Q: What does DFT (r2SCAN) give for a neutral Pd vacancy in PdSnSe3 (space group C2/m) (relative to the pure elements, supercell of 30 atoms) (remark: doubtful: it includes the strain energy of another functional's geometry)?
A: The formation energy is 2.3 eV.

Q: What does SevenNet-0 (machine-learned potential) give for a neutral Sn-on-Mg antisite (next to 1 Ga, 10 Mg and 1 Sn) in Mg14GaSn (space group P-6m2) (32-atom cell, from the pure elements)?
A: The formation energy is -0.2 eV.

Q: What does r2SCAN+rVV10 give for a neutral Pd vacancy (site 4 of 4) in Ti2VPd9 (space group P4/mmm) (relative to the pure elements, supercell of 48 atoms) (remark: doubtful: it includes the strain energy of another functional's geometry)?
A: The formation energy is 2.3 eV.

Q: What does DFT-PBEsol give for a neutral Al antisite on the Ge site in Zr3CuAl3Ge2 (space group P-62m) (relative to the pure elements, supercell of 27 atoms)?
A: The formation energy is 0.7 eV.

Task: estimate the DFT-PBEsol result for the neutral N interstitial in Zr3Rh2AuAl3 (space group P-62m) (relative to the pure elements, supercell of 27 atoms).
Answer: formation energy -1.1 eV

Q: What does DFT-PBEsol give for a neutral O vacancy (site 2 of 4) in Ti3GeO8 (space group P2) (relative to the pure elements, supercell of 24 atoms)?
A: The formation energy is 4.9 eV.

Task: estimate the r2SCAN+rVV10 result for a neutral Al vacancy in Ni3Cu2Al (space group P-3) (relative to the pure elements, supercell of 36 atoms).
Answer: formation energy 3.5 eV

Q: What does vdW-DF-cx give for a neutral I interstitial in RuI3 (space group P63/mcm) (24-atom cell, I-rich) (remark: doubtful: it includes the strain energy of another functional's geometry)?
A: The formation energy is 1.0 eV.

Task: estimate the DFT-PBEsol result for the neutral F interstitial in manganese dioxide (MnO2) (space group Pnnm) (relative to the pure elements, supercell of 24 atoms).
Answer: formation energy 3.0 eV

Task: estimate the DFT (r2SCAN) result for a neutral F vacancy in Rb2CaNiF6 (space group Fm-3m) (relative to the pure elements, supercell of 30 atoms).
Answer: formation energy 5.9 eV

Q: What does hybrid DFT (HSE06) give for a neutral As antisite on the Sb site (site 2 of 5) in In6AsSb5 (space group P4mm) (relative to the pure elements, supercell of 24 atoms) (remark: doubtful: it includes the strain energy of another functional's geometry)?
A: The formation energy is 0.1 eV.

Q: What does DFT-PBEsol give for a neutral As vacancy (site 4 of 8) in In3Ga3Al2As8 (space group R3m) (64-atom cell, from the pure elements) (remark: doubtful)?
A: The formation energy is 2.0 eV.

Q: What does BLYP give for a neutral Zn antisite on the Cu site (4-fold site) in Cu5ZnO8 (space group F-43m) (relative to the pure elements, supercell of 28 atoms) (remark: doubtful: it includes the strain energy of another functional's geometry)?
A: The formation energy is -1.5 eV.

Task: estimate the DFT (r2SCAN) result for a neutral Al interstitial in Ga3Al3As4Sb2 (space group Pmm2) (24-atom cell, from the pure elements).
Answer: formation energy 3.0 eV

Q: What does hybrid DFT (HSE06) give for a neutral S vacancy (3-fold site) in Tl2Cu2ZrS4 (space group C2/m) (27-atom cell, from the pure elements) (remark: doubtful: it includes the strain energy of another functional's geometry)?
A: The formation energy is 3.2 eV.

Task: estimate the DFT (r2SCAN) result for a neutral Al vacancy (site 3 of 4) in TiTaPt2Al4 (space group Pmm2) (relative to the pure elements, supercell of 32 atoms).
Answer: formation energy 2.2 eV

Q: What does hybrid DFT (HSE06) give for a neutral Sb vacancy (site 3 of 3) in Sr2CaPd3Sb4 (space group P-4m2) (relative to the pure elements, supercell of 30 atoms) (remark: doubtful: it includes the strain energy of another functional's geometry)?
A: The formation energy is 1.6 eV.

Task: estimate the hybrid DFT (HSE06) result for a neutral O interstitial in ordered Sn0.25Ge0.75O2 (space group C2/m) (relative to the pure elements, supercell of 36 atoms).
Answer: formation energy 3.5 eV

Task: estimate the SG4 result for a neutral Ta antisite on the Nb site (site 4 of 5) in TaNb5As2P4 (space group Cm) (relative to the pure elements, supercell of 36 atoms) (remark: doubtful: it includes the strain energy of another functional's geometry).
Answer: formation energy 0.2 eV

Q: What does PET-OMat-S (machine-learned potential) give for a neutral In antisite on the Co site in Co4InSe8 (space group F-43m) (relative to the pure elements, supercell of 26 atoms)?
A: The formation energy is 0.1 eV.

Task: estimate the r2SCAN+rVV10 result for a neutral C antisite on the Cl site in RbNiC2N2Cl (space group I4/mmm) (relative to the pure elements, supercell of 28 atoms).
Answer: formation energy 8.3 eV

Q: What does DFT (LDA) give for a neutral S vacancy (next to 1 Ni and 2 Ta) in a sheet of NiTa2S6 (relative to the pure elements, supercell of 27 atoms) (remark: doubtful: it includes the strain energy of another functional's geometry)?
A: The formation energy is 2.7 eV.

Q: What does DFT (LDA) give for a neutral Ni antisite on the Sn site in Ni7Sn (space group Fm-3m) (supercell size: 32 atoms, chemical potential limit: Sn-rich) (remark: doubtful: it includes the strain energy of another functional's geometry)?
A: The formation energy is 1.2 eV.

Task: estimate the vdW-DF-cx result for a neutral H vacancy (site 3 of 4) in H8CdCuO4Cl4 (space group P-1) (relative to the pure elements, supercell of 36 atoms) (remark: doubtful: it includes the strain energy of another functional's geometry).
Answer: formation energy 2.4 eV

Q: What does SevenNet-0 (machine-learned potential) give for a neutral F interstitial in Ga5As3Sb2 (space group Cm) (30-atom cell, from the pure elements)?
A: The formation energy is -2.1 eV.

Q: What does PET-OMAD-S (machine-learned potential) give for a neutral Ge vacancy (site 5 of 5) in ordered GeSe0.4Te0.6 (space group Cm) (relative to the pure elements, supercell of 30 atoms)?
A: The formation energy is 0.2 eV.

Task: estimate the DFT-PBEsol result for a neutral Al antisite on the As site (site 2 of 4) in Al7P3As4 (space group R3m) (relative to the pure elements, supercell of 56 atoms) (remark: doubtful).
Answer: formation energy 3.4 eV

Task: estimate the SevenNet-l3i5 (machine-learned potential) result for a neutral Ti vacancy in K2Ag2TiSe4 (space group C222) (relative to the pure elements, supercell of 36 atoms).
Answer: formation energy 5.5 eV

Q: What does hybrid DFT (HSE06) give for a neutral O vacancy (next to 1 Si) in Zn2Si3O8 (space group C2/m) (relative to the pure elements, supercell of 39 atoms)?
A: The formation energy is 4.2 eV.

Task: estimate the DFT (r2SCAN) result for a neutral C interstitial in Ti5NbCN5 (space group P3m1) (relative to the pure elements, supercell of 48 atoms).
Answer: formation energy 7.1 eV

Q: What does MS1 give for a neutral N vacancy (next to 4 In and 2 Y) in Y3ScIn4N8 (space group Cm) (32-atom cell, from the pure elements) (remark: doubtful: it includes the strain energy of another functional's geometry)?
A: The formation energy is 1.9 eV.

Q: What does hybrid DFT (HSE06) give for a neutral O vacancy in Ag3O (space group P-31m) (supercell size: 24 atoms, chemical potential limit: O-rich) (remark: doubtful: it includes the strain energy of another functional's geometry)?
A: The formation energy is 0.2 eV.